Computed values

Compound & Space group & Functional & Electron occupation of the 4d subshell per zirconium atom & Occupied Zr 4d band center relative to the Fermi level [eV] & Electron occupation of the 3d subshell per nickel atom & Occupied Ni 3d band center relative to the Fermi level [eV] & Electron occupation of the 3d subshell per copper atom & Occupied Cu 3d band center relative to the Fermi level [eV] \\
\hline
orthorhombic CuNiZr$_{4}$ & Cmmm, no. 65 & r2SCAN meta-GGA & 3.2 & -1.68 & 8.8 & -2.23 & 9.7 & -3.53 \\